DFT results

LaAsTe in Pnma, #62 by r2SCAN → compression modulus 61 GPa
mullite-type YMn2O5 by r2SCAN+U → compression modulus 175 GPa
strontium disulfide in I4/mcm, #140 by AFQMC on cohesion (with the RPA's size correction) → AFQMC cohesive energy 4.24 eV atom⁻¹, proportion of the cohesion energy arising from correlation effects 37 %
Mn3Pd7 in C2/m, #12, (10-1) surface plane by r2SCAN → specific surface energy 1.79 J/m^2
shirokshinite (KNaMg2Si4O10F2) by r2SCAN → compression modulus 74 GPa
WSi in P213, #198 by r2SCAN → mean atomic volume 14.3 Å³/atom
VB2O4 in C2/c, #15 by r2SCAN+U → calculated minimum vertical gap between the valence and conduction bands 3.69 eV
ZnInAsSe in P-4m2, (100) surface by r2SCAN+rVV10 (remark: may be polar) → specific surface energy 0.70 J/m^2
Ti3Mn2In in P4/mmm, #123 by r2SCAN → formation energy -0.17 eV atom⁻¹
Ti4WBi2 in I4/mcm, #140 by r2SCAN, from the elastic constants → polycrystalline P-wave velocity V_P 3.95 km s⁻¹, S-wave velocity V_S of the polycrystalline aggregate 2.29 km s⁻¹, θ_D from the elastic constants C_ij 273 K
Li4Fe3AlO8 in R-3m, #166 by HSE06 → mean atomic volume 8.8 Å³/atom
K2Cu(C2O4)2·4H2O in P21/c, #14 by r2SCAN+rVV10 (remark: the magnetic order is undecided) → net magnetic moment μ 0.04 μB/atom
BaGdCuO2(BO3) in P4bm, #100 by r2SCAN → mean atomic volume 12.4 Å³/atom
FeGe3 in Cmce, #64 by r2SCAN → mean atomic volume 16.2 Å³/atom
CaLaCoNbO6 in Pc, #7 by HSE06 → calculated minimum vertical gap between the valence and conduction bands 4.07 eV, D_calc 5.74 g/cm3, formation energy with respect to competing phases 1 meV per atom
Ca2BiGaO6 in R3 by r2SCAN → D_calc 6.09 g/cm3, formation energy with respect to competing phases 36 meV per atom, cohesive energy 4.82 eV atom⁻¹